Calculated properties

In experiments on Nb2O5 (α), the electron mass is 4 m_e (oxygen-deficient, n-type, Seebeck effect). r²SCAN gives N-niobium pentoxide (space group C2/m, no. 12) an electron effective mass of 0.69 electron masses.
r²SCAN gives copper tin arsenide (Cu2SnAs2) (space group I-42d, no. 122) a density of states within about 0.2 eV of the Fermi level of 0.063 states/eV per atom.
GGA-PBEsol gives the Y-Pt compound YPt5 (space group Cm, no. 8) (in the unit cell of PuPt5) a mean distance to the nearest neighbour of 2.720 Å and a mean distance from the Y site to its 16 nearest neighbours of 3.109 Å.
HSE predicts that calcium lead selenide (Ca3PbSe4) (space group I4/mmm, no. 139) has a volume of 27.2 Å³ per atom.
MACE-MPA-0 (machine-learned potential) predicts that Ti3Co2Ni (space group C2/c) (-2.25% uniaxial strain along [001]) has a volume of 13.4 Å³ per atom.
WC gives B2 MnPd (space group Pm-3m) (-1% biaxial strain in the (111) plane) (remark: not the ground state) a magnetic moment of 2.17 μB per atom.
r²SCAN predicts that Al5GaP5As (space group P1, no. 1) has an electron effective mass of 0.32 electron masses.
MACE-MPA-0 (machine-learned potential) predicts that ordered Ta0.5Nb0.5Co3 (space group Pmm2, no. 25) has a formation energy of -0.13 eV per atom.